DFT results

Formula, System, Method, Remark, Breaking Si-Cl bond distance at the TS [Å], Modulus of the imaginary harmonic frequency of the transition structure on a rigid slab [1/cm], "q_ads(TS), net Bader charge [e]", Change in forward activation energy on including zero-point energy [eV]
"SiCl3* → SiCl2* + Cl* on O-precovered, Si-terminated NiSi2(111) (7.8 O/nm²)", supercell area of 1.15 nm², rev-vdW-DF2, the layer has a lower arrangement that the search missed; the surface itself rearranges; counts from the reactant's rearranged layer; the search may have missed a lower arrangement of the layer; may include a further rebuilding of the surface, 2.48, 75, -0.30, -0.02
the reaction SiClF2* → SiF2* + Cl* on Si/Ti-terminated Ti5Si3(0001), -, rev-vdW-DF2, the program warned about an electronic state, 2.78, 50, -0.96, -0.02
elementary step SiCl3F* → SiCl2F* + Cl* at the Co/Si-terminated (110) surface of CoSi2, -, rev-vdW-DF2, -, 2.14, 97, -0.20, -0.03
the reaction SiH3Cl* → SiH3* + Cl* on Ni-terminated δ-Ni2Si(100) (axes b < a < c) precovered with 2.9 CH2CHCH2 per nm², 1.05 nm² cell, rev-vdW-DF2, "the barrier may be too high, as the path starts above the reactants' lowest state; the layer rearranges into a higher form than its reference, and a lower one may exist; the barrier may be too low, as DFT didn't follow the whole path", 2.97, 36, -0.41, 0.01
SiH3Cl* dissociation to SiH3* and Cl* on the Ni/Si-terminated NiSi(111) surface at a preadsorbed CH2CHCH2 coverage of 1.7 nm⁻², supercell area of 1.16 nm², rev-vdW-DF2, -, 2.38, 61, -0.30, -0.02